First-principles data

- GaInSSe, nanosheet, bilayer, parallel stacking, Se over Ga: PBE+D3(BJ) calculated lowest direct band-gap energy E_dir 1.215 eV
- HfGeSi2O8 (Pmm2), 2/2 SL: MACE-MPA-0 (machine-learned potential) VRH shear modulus G 132.7 GPa, isotropic Young's modulus in the Voigt–Reuss–Hill (VRH) scheme 334.9 GPa, Poisson's ratio (Voigt–Reuss–Hill average) 0.262, aggregate compressional wave velocity V_P 8.081 km/s, transverse sound velocity v_t of the polycrystalline aggregate 4.591 km/s, Debye characteristic temperature from elastic data 715.8 K
- Re2V2ZrHf (Imm2), 1/1 SL: PBEsol mean atomic volume 16 Å3/atom
- niobium diselenide (NbSe2), nanosheet: PET-OMat-S (machine-learned potential) (remark: doubtful: it includes the strain energy of another functional's geometry) ΔH_f -0.8 eV atom⁻¹
- CrFeCN (P3m1), 1 + 1 superlattice: PET-OMat-S (machine-learned potential) ΔH_f 0.0 eV atom⁻¹
- PbSb2Te4, nanosheet, 180°-twisted bilayer, Te-on-Sb stacking: GLLB-SC calculated lowest direct band-gap energy E_dir 0.817 eV
- Sn2Ge2S3Se4Te (P3m1), 4/4 SL: r2SCAN+D3(BJ) ΔH_f -0.3 eV atom⁻¹
- SnSb2Te4, nanosheet, bilayer, parallel stacking, Te over Sb: r2SCAN conduction band minimum below the vacuum level 4.2 eV
- BiSbTe3, nanosheet: PBE calculated bandgap 0.8 eV
- Zr2Hf2H7O (Cmm2), 1/1 SL: SevenNet-l3i5 (machine-learned potential) maximum zone-centre vibrational frequency of the computational cell 1456 cm^-1
- NiCoPt2Fe2Mn2 (Pm), 1/1 SL: PBEsol ΔH_f 0.1 eV atom⁻¹
- AlYGe (Cmcm): rSCAN calculated bandgap 0.0 eV
- cadmium chloride (CdCl2), nanosheet: PBE+D3(BJ) ionization energy 8.0 eV
- Bi2SeTe2, sheet, two layers, parallel, Te over Te: LDA (remark: doubtful) conduction band minimum below the vacuum level 5.3 eV
- VAsBr, nanosheet, bilayer, 0° twist, As at the hollow site: LDA calculated bandgap 0.0 eV
- Ga2TeSe, nanosheet, bilayer, parallel stacking, Te over Se: LDA (remark: doubtful) ionization energy 5.6 eV
- AlGaN2 (P3m1), 1 + 1 superlattice: MACE-MPA-0 (machine-learned potential) mean atomic volume 11 Å3/atom
- tungsten disulfide (WS2), nanosheet: HSE06@PBE conduction band minimum below the vacuum level 3.3 eV
- H2Cd2O2BrCl (P3m1), 2 + 2 superlattice: LDA CBM effective mass 0.26 m0
- Sn2S3Te (C2): PBEsol (remark: doubtful) hole effective mass m_h* harmonically averaged over directions 0.478 m0
- Co2CaSrO4 (P4/mmm), 1/1 SL: PBE ΔH_f -1.8 eV atom⁻¹
- GaIn3Te2S2 (P3m1): PBEsol+D3 (remark: doubtful: the gap is so narrow that the bands may be inverted) hole effective mass m_h* harmonically averaged over directions 0.386 m0
- MoSTe, nanosheet, bilayer, 0° twist, S at the hollow site: PBE+D3(BJ) (remark: doubtful) E_vac − E_F 3.3 eV
- LiNaTeSe (P3m1), 2/2 SL: PBEsol ΔH_f -0.7 eV atom⁻¹